DFT results

lithium digermanate (space group C2/m) by r²SCAN => energy of formation -1.96 eV per atom
Li$_2$NiIn (space group F$\bar{4}$3m) by GGA-PBE => density 5.18 g/cm³, energy above competing phases 15 meV/atom, cohesive energy 2.78 eV/atom, states at Fermi level 0.48 per eV per atom
GaAl2AsSe3 (space group Cm) by r²SCAN+rVV10 => volume 24.2 Å³ per atom
CaOs2Si2 (space group I4/mmm), element: Ca by r²SCAN+rVV10 with spin-orbit coupling => field gradient Vzz at Ca -3.70 10²¹ V/m², asymmetry η of the gradient at Ca 0.00, quadrupole coupling of ⁴³Ca 3.65 MHz, frequency of ⁴³Ca's highest NQR line 0.78 MHz
SrZnIn (space group P6$_3$/mmc) by r²SCAN => density 5.42 g/cm³, energy above competing phases 29 meV/atom, cohesive energy 2.31 eV/atom, states at Fermi level 0.49 per eV per atom
lead chloride hydroxide (space group C2/m) by rev-vdW-DF2 => density 6.10 g/cm³, energy above competing phases -23 meV/atom [experiment: density 6.05 g/cm³ (paralaurionite, single crystal, 288 K, specific gravity)]
BaSrZn (space group I4mm), wavelength: 633, thickness: 10 by PBE, for the best-conducting or the mean polarisation => energy of the lowest plasmon for the best-conducting or the mean polarisation 8.04 eV
radium sulphide (space group Cmcm) by HSE06 with spin-orbit coupling where it matters => mean electron mass 0.48 electron masses